DFT results

| Crystal | Symmetry | System | Theory | Remark | Result |
|---|---|---|---|---|---|
| PbHfSe3 | Pm-3m | - | DFT-HSE06 | doubtful | hole effective mass (harmonic mean over directions) 0.561 mₑ |
| TiBiO3 | Pm-3m | - | SevenNet-0 (machine-learned potential) | without LO-TO splitting | highest optical phonon frequency at Γ 513 cm^-1 |
| Ga8P7As | Fmm2 | - | DFT-PBEsol | - | hole effective mass (harmonic mean over directions) 0.193 mₑ |
| L12 PtNi3 | Pm-3m | - | optPBE-vdW | - | DOS within ~0.2 eV of EF 1.677 states/eV per atom; ⟨vF⟩ 2.452 10⁵ m/s; electron spin polarization in an energy window around EF -65.73 %; highest spin magnetic moment among all atomic sites 0.696 Bohr magnetons |
| CaPtAl2 | Cmcm | on the lattice of BaPtAl2 | DFT-r2SCAN | - | DOS within ~0.2 eV of EF 0.480 states/eV per atom |
| YNi2Ga | P63/mmc | -4.5% biaxial strain in the (0001) plane, other dimensions held | DFT-r2SCAN | - | computed electronic band gap 0.00 eV |
| CaPt4In2Sn | R-3m | - | DFT-PBEsol | without LO-TO splitting | highest optical phonon frequency at Γ 228 cm^-1 |
| HfZr2GeS8 | C222 | - | PBEsol+SOC | - | computed electronic band gap 0.43 eV |
| KLiAuAs | R3m | - | DFT (LDA) | doubtful: it includes the strain energy of another functional's geometry | heat of formation -0.48 eV/atom |
| AuSi4As2 | C2/m | on the lattice of AuSi4P2 | DFT-r2SCAN | - | mean distance to the closest neighbouring atom 2.364 Å; average distance from the As site to its 5 nearest neighbors 2.499 Å |
| Ti4CoNi3Si4 | Pm | - | r²SCAN+rVV10 | - | DOS within ~0.4 eV of EF 0.610 states/eV per atom |
| LaSnO2Br | Cm | - | MACE-MPA-0 (machine-learned potential) | - | isotropic shear modulus μ (Hill approximation) 23.65 GPa; modulus of elasticity (Hill average) 60.44 GPa; highest zone-center phonon frequency of the computed cell 481.7 cm^-1; E − E(I4mm ordering) 41.05 meV/atom; VRH Poisson's ratio 0.278; aggregate compressional wave velocity VP 3.637 km s⁻¹ |
| Tl2O | R-3m | - | rev-vdW-DF2 | - | hole effective mass (harmonic mean over directions) 0.177 mₑ |
| In4Al3N2Sb5 | R3m | - | DFT-r2SCAN | - | DOS within ~0.4 eV of EF 0.117 states/eV per atom |
| Co2Ga2Se5 | P-3m1 | at 3 GPa | DFT (LDA) | - | electron spin polarization in an energy window around EF -19.51 %; highest spin magnetic moment among all atomic sites 0.495 Bohr magnetons |
| Na2HgSnSSe3 | Cm | - | LMBJ | doubtful | hole effective mass (harmonic mean over directions) 1.258 mₑ |
| WSSe | P-6m2 | +1% biaxial strain in the (0001) plane | GLLB-SC | - | hole effective mass (harmonic mean over directions) 0.737 mₑ |
| MgZnHg4S2Se4 | Cm | on the lattice of ZnCdHg4S2Se4 | DFT-PBEsol | doubtful: the gap is so narrow that the bands may be crossed or inverted | computed smallest direct gap 0.070 eV |
| Hf2ZrSnS8 | C2/m | - | HSE06+D3(BJ) | doubtful: it includes the strain energy of another functional's geometry | E − E(P2 ordering) -0.035 meV/atom |
| CH3BCl5NSi | P21/m | - | PBEsol+D3(BJ) | - | electron band mass 2.90 mₑ |
| FeGaI6 | Cm | at 2 GPa | evGW@r²SCAN | - | computed electronic band gap 3.44 eV |
| CdZnSSe | Pmm2 | - | DFT-PBEsol | - | length of lattice vector a 4.013 Å; b-axis length 4.038 Å; cell parameter along the c axis 11.59 Å; density ρ 5.108 g/cm3; mean distance to the closest neighbouring atom 2.452 Å |
| PuGa2 | P6/mmm | +2.25% biaxial strain in the (11-20) plane | SevenNet-l3i5 (machine-learned potential) | - | energy relative to the unstrained structure 10.28 meV/atom; average in-plane normal stress (+ tensile, − compressive) 3.407 GPa |
| AlAsSiS | P3m1 | - | PBEsol+D3(BJ) | - | electron band mass 0.42 mₑ |
| NiTa2Cl12 | P-1 | - | rVV10 | - | B0 24 GPa |
| Ir7Sn | Fm-3m | +1.6% uniaxial strain along [110] | DFT-HSE06 | - | DOS within ~0.2 eV of EF 0.514 states/eV per atom |
| Mn2CoS2O4 | Cm | -0.8% uniaxial strain along [010] | HISS | - | computed electronic band gap 0.00 eV |
| Sc4IrCu3 | P4/mmm | - | DFT-HSE06 | - | heat of formation -0.52 eV/atom |
| HfTa2C | Amm2 | - | DFT-r2SCAN | - | V/N 15.9 Å³/atom |
| CoCu3Al3 | R3m | - | PET-OMat-S (machine-learned potential) | - | elastic stiffness constant C44 40.83 GPa; VRH Poisson's ratio 0.329; aggregate compressional wave velocity VP 5.495 km s⁻¹; polycrystalline transverse sound velocity 2.773 km s⁻¹; Debye temperature derived from elastic moduli 393.6 K |
| Y3FeIn | Pm-3m | - | DFT-r2SCAN | - | V/N 26.9 Å³/atom |
| Ba2Mg4Ni2ZnCd | P4mm | - | DFT-HSE06 | - | heat of formation -0.07 eV/atom |